DFT results

crystal, symmetry, functional, result
WAlSr2O6, I4/mmm, r2SCAN+U, calculated energy band gap 1.16 eV
Y2RbSbSe2, P-3m1, DFT (r2SCAN), formation energy from the elements -1.81 eV per atom
MnCN2, P63/mmc, hybrid DFT (HSE06), formation energy from the elements -0.28 eV per atom
PdNa2H3, Cmmm, hybrid DFT (HSE06), calculated energy band gap 0.49 eV